First-principles data

[DFT-r2SCAN] D019 Ir3Mo: magnetization M = 0.0 μ_B/atom
[DFT-r2SCAN] KLuS2 (potassium lutetium sulfide) (R-3m): calculated density = 4.66 g/cm3, signed distance to the hull of all other phases (positive above) = -187 meV/atom, cohesive energy per atom = 4.90 eV/atom
[PBEsol] polar o-HfO2 (+2 Si, −2 Hf, −1 O), q = +2, config. 440022: energy referenced to the starting point = -0.07 eV
[DD-RSH-CAM, with the vacuum from r2SCAN+rVV10] 2H-SnS2 (P-3m1), (0001) surface: electron affinity (EA) from the DD-RSH-CAM hybrid functional = 4.81 eV, DD-RSH-CAM ionization potential of the most stable surface = 7.31 eV; vs lab value: SnS2 (P-3m1): electron affinity = 4.24 eV, ionisation energy = 6.54 eV